First-principles data

Formula & Space group & System & Functional & Softest optical mode frequency at q = 0 (negative if unstable) [cm-1] \\
\hline
AlGaNP & P3m1, trigonal & +2% equibiaxial strain in (0001) & DFT (LDA) & 115.9 \\
Cs4SnS4 (cesium tin sulfide) & P-43m, cubic & - & PET-MAD-S 1.6 (machine-learned potential) & 42.69 \\
HfZrTiN3 & P3m1 & - & SevenNet-l3i5 (machine-learned potential) & 109.8 \\
InGaS2 & - & sheet, -2% biaxial strain in its plane & PET-MAD-S 1.6 (machine-learned potential) & 54.11 \\